Computed values

Compound; Symmetry; System; Theory; Remark; Highest optical phonon frequency at Γ [cm^-1]
Ta4ZnGeC2; P-6m2, hexagonal; -; DFT (PBEsol); without LO-TO splitting; 681
In2GeTe; I-42d, tetragonal; biaxial ε_∥ = +0.8%, (001) plane; DFT (PBEsol); without LO-TO splitting; 235
BePb3S4; I-42m, tetragonal; -; r2SCAN meta-GGA; without LO-TO splitting; 408
Sr2CuO4; I4/mmm, tetragonal; -; SevenNet-0 (machine-learned potential); without LO-TO splitting; 452
KCdSbCl6; P312, trigonal; biaxial ε_∥ = -1%, (0001) plane; HISS+SOC; without LO-TO splitting; 259
SbSeCl; C2/m; +3% biaxial strain in the (100) plane, other dimensions held; PET-MAD-S 1.6+D3(BJ) (machine-learned potential); without LO-TO splitting; 223
CaLaCdCu; F-43m, cubic; -; DFT-LDA; without LO-TO splitting; 173
Ti5Cu; Cmmm; -; DFT (PBEsol); without LO-TO splitting; 265